Simulation summary

1. Ca5Ag (C2/m), (010) surface, 7.7 Å film: PET-MAD-S 1.6 (machine-learned potential) surface energy γ 0.6 J m⁻²
2. Heusler TiPd2In(110), 4.5 Å thick layer: DFT-HSE06 (remark: doubtful: it includes the strain energy of another functional's geometry) surface energy γ 1.3 J m⁻²
3. BaMg2Ga6 (Immm, No. 71), lanthanum replacing barium, 1 out of 4: DFT-r2SCAN cell length a 4.311 Å, unit cell dimension b 7.488 Å, c-axis lattice parameter 12.02 Å, average bond length at the dopant site (12 nearest neighbors) 3.381 Å, ΔV/V (per-atom volumes) -2.064 %
4. Ag2Nb3Se6Te(010) (Amm2, No. 38), 10.2 Å thick layer: DFT-PBEsol calculated VBM–CBM gap 0.0 eV
5. magnesium acetylide (P42/mnm, No. 136), gold replacing magnesium, doped with 6.25% gold: DFT-HSE06 (remark: doubtful) calculated width of the largest electronic gap close to E_F 1.462 eV
6. W2Rh9Zn (P4/mmm, No. 123): DFT-HSE06 E_f -0.4 eV atom⁻¹
7. TiNb2Ru3(11-20) (P-3m1, No. 164), 6.6 Å thick layer: DFT-PBEsol density of states N(E) averaged over approximately E_F ± 0.2 eV 0.734 states/eV per atom
8. W5Cr3N8 (P3m1): DFT-PBEsol density of states N(E) averaged over approximately E_F ± 0.4 eV 0.530 states/eV per atom, DOS spin polarization near E_F 20.42 %, maximum local spin moment 1.495 μB
9. triclinic CaGe2O5, niobium replacing calcium, doped with 16.7% niobium: DFT-PBEsol (remark: doubtful: the moment doesn't fit the electron count, so bands are partly filled on this k-mesh) calculated width of the largest electronic gap close to E_F 2.406 eV, calculated occupied-unoccupied gap 0.000 eV
10. Pd4S (P-421c): DFT-r2SCAN cell length a 5.150 Å, c-axis lattice parameter 5.616 Å, ρ_calc 10.21 g/cm^3, average nearest-neighbour interatomic distance 2.345 Å, average distance from S to its 8 nearest neighbors 2.415 Å; vs observed: a = 5.115, c = 5.59 Å (tetragonal, Pd4Se type), density = 10.27 g/cm³ (single crystal, 298 K)
11. Tl2Pb2Se3(110) (C2/m, No. 12), 4.1 Å thick layer: r2SCAN+SOC calculated VBM–CBM gap 1.2 eV
12. Co2Ti3Ge4 (C2/m): DFT-PBEsol atomic volume 14 Å³ per atom